Computed values

RPBE predicts that a Si dangling bond (backed by three C) near the interface of SiO2 on 4H-SiC(1-100) (0.2 Å into the 4H-SiC from interface 1, total charge 0, reaction: Si• + HF → Si-F + H) (remark: one path at one site in one model; the released atom ends up bonded, not free; a higher saddle may be missing; not checked against measurements) has an activation energy of the forward reaction of 0.90 eV. DFT (r2SCAN) gives a Si dangling bond (backed by two Si and one Ge, a model of the Pb1 centre) near the interface of SiO2 layer on Si0.5Ge0.5(001) strained to match silicon in-plane (1.0 Å into the Si0.5Ge0.5 from interface 1, total charge 0, reaction: Si• + H2O → Si-OH + H) (remark: one path at one site in one model; the released atom ends up bonded, not free; an end point may not be fully relaxed; not checked against measurements) an activation energy of the forward reaction of 1.76 eV. HISS predicts that oxygen vacancy (V_O) in the vicinity of the SiO2/Si(001) interface (0.1 Å into the Si from interface 1, total charge 0, reaction: Si-Si + HF → Si-F + H-Si) (remark: one path at one site in one model; not checked against measurements) has an activation energy of the forward reaction of 1.67 eV, an activation energy for the reverse reaction, Ea,r of 2.24 eV and a reaction energy, ΔE of -0.57 eV. DFT (r2SCAN) gives a Ge dangling bond (backed by three O) near the interface of GeO2 on Ge(001) (3.7 Å into the amorphous GeO2 from interface 2, total charge 0, reaction: Ge-H + HCl → Ge-Cl + H2) (remark: one path at one site in one model; an end point may not be fully relaxed; the reactants have a lower arrangement; not checked against measurements) an activation energy of the forward reaction of 2.37 eV and a reaction energy, ΔE of 0.37 eV. HISS predicts that an O vacancy near the o-HfO2(100)/a-SiO2 interface (5.0 Å into the amorphous SiO2 from interface 1, total charge +1, reaction: Si-H-Si → Si-Si + H on a nearby anion) (remark: one path at one site in one model; not checked against measurements) has an activation energy of the forward reaction of 1.66 eV. r2SCAN+rVV10 predicts that a trivalent silicon center bonded to one Si and two O atoms near the interface in SiO2-covered Si0.75Ge0.25(110) strained to match Si (1.4 Å into the amorphous SiO2 from interface 1, total charge 0, reaction: Si-H + NH3 → Si-NH2 + H2) (remark: one path at one site in one model; an end point may not be fully relaxed; more than one step, with one saddle converged; not checked against measurements) has an activation energy of the forward reaction of 0.86 eV and an activation energy for the reverse reaction, Ea,r of 0.89 eV. HISS gives a threefold-coordinated Si atom with one dangling bond and three Si neighbours, near the interface between HfSiO4 and Si(001) (0.5 Å into the Si from interface 2, the lower (001) face of Si against HfSiO4, total charge 0, reaction: Si-H → H in one of that atom's back bonds) (remark: one path at one site in one model; the same calculation in HSE06 missed its lab check) an activation energy of the forward reaction of 1.83 eV, an activation energy for the reverse reaction, Ea,r of 0.21 eV and a reaction energy, ΔE of 1.62 eV.